AlH2F adspecies on the Al termination of Ni2Al3(10-11)
functional: detailed balance with unit sticking on rev-vdW-DF2
remark: this method missed its lab check on binding energies
log10(k_des/s⁻¹) at 200 °C: -6.6
log10(k_des/s⁻¹) at 300 °C: -2.5
log10(k_des/s⁻¹) at 400 °C: 0.4

Me-amd loss from adsorbed Al(Me-amd)(C2H5)2, giving Al(C2H5)2* + Me-amd*, on Al/Ru-terminated RuAl(110), Me-amd: N,N'-dimethylacetamidinate
functional: RPBE//rev-vdW-DF2
transition-state energy referenced to the vapor-phase reactant: 0.23 eV

ordered In0.25Al0.75As (P-43m), Gd substitutional on In, alloy with an ordered atomic arrangement
functional: HSE06
distance between Gd and its nearest neighbor As in the 0 charge state: 2.74 Å
off-center displacement of Gd (charge state 0): 0.03 Å

polar o-phase (Pca21) ZrO2 containing uncompensated O vacancies at a site concentration of 1.56%, (111) film, in-plane strain 0% (biaxial), Zr32O63 cell, uniform P → −P via Pbcm, O ions crossing cation planes
functional: LDA
remark: not checked against measurements
activation barrier for ferroelectric switching: 125.7 meV per formula unit
energy difference between the reversed and initial states at fixed dopant positions: 0.2 meV per formula unit
half the switched polarization along c: 64.9 μC cm⁻²